Simulation summary

Fe4CoPtSi2 (P-4m2); DFT (r2SCAN); mean Bader basin volume (Fe) 10.3 Å³; mean Bader basin volume (Co) 11.3 Å³; mean Bader basin volume (Pt) 18.1 Å³; mean Bader basin volume (Si) 11.5 Å³
K2Tc3Se6 (C2/c); DFT (r2SCAN); energy of formation -0.89 eV/atom
Cu3ScSe3 (R-3); DFT (r2SCAN); field gradient Vzz (Cu) -1.11 ×10²¹ V/m²; field gradient's asymmetry (Cu) 0.42; quadrupole coupling size (Cu) 5.92 MHz; highest NQR line (Cu) 3.04 MHz; field gradient Vzz (Sc) 0.59 ×10²¹ V/m²; field gradient's asymmetry (Sc) 0.00
NbMnRuZn (F-43m); DFT (r2SCAN) (remark: metallic, and in good metals electrons carry most of the heat); bulk over shear modulus 2.85; longitudinal sound speed 5.27 km/s; transverse sound speed 2.58 km/s; mean sound speed 2.89 km/s; Debye temperature 353 K; minimum lattice thermal conductivity 0.97 W/(m K)
Mg3Zr2 (R-3m); DFT (r2SCAN); bulk modulus 58 GPa
Ni3MnSe6 (R3); DFT (r2SCAN); theoretical band gap 0.00 eV
LaRuGa3 (Pm-3m); DFT (r2SCAN); bulk modulus 107 GPa
V4Mo2Ru3 (P-3m1); DFT (r2SCAN); resistivity times mean free path along worst axis 8.44 ×10⁻¹⁶ Ω m²
Tl2ZnSe4 (I-4); r2SCAN+rVV10 shifted to the HSE06 gap; refractive index at 589 nm (across c) 3.78; refractive index at 589 nm (along c) 3.51
C6H11N3 (C2/c); r2SCAN+rVV10 shifted to the HSE06 gap; refractive index at long wavelengths 1.64; electronic permittivity 2.70; refractive index at 589 nm 1.66; birefringence at long wavelengths 0.090; birefringence at 589 nm 0.098; Abbe number 45
Sr2CuRhO5 (Cmc21); r2SCAN+U; net moment 0.00 μB/atom
Mn3ZnGa2 (P4/mmm); r2SCAN+SOC; spin magnetisation 0.47 T
GeNb2Se6 (C2/m); r2SCAN+rVV10; quadrupole coupling size (Nb) 33.9 MHz; highest NQR line (Nb) 5.43 MHz
Nb4Al2CN (P-3m1); DFT (r2SCAN); volume 14.2 Å³/atom
Nb12Zn3Al (Pmmm); DFT (r2SCAN); interband ε2 (0.5 eV) 164; interband ε2 (0.75 eV) 66; interband ε2 (1 eV) 30; interband ε2 (1.25 eV) 32; interband ε2 (1.5 eV) 36; interband ε2 (2 eV) 25
Fe5Pt4Au (P4/mmm); DFT (r2SCAN); plasma frequency 6.50 eV; rms Fermi velocity 5.98 ×10⁵ m/s; resistivity times mean free path 8.68 ×10⁻¹⁶ Ω m²; lowest plasma frequency 5.88 eV; highest plasma frequency 6.79 eV; resistivity times mean free path along best axis 7.24 ×10⁻¹⁶ Ω m²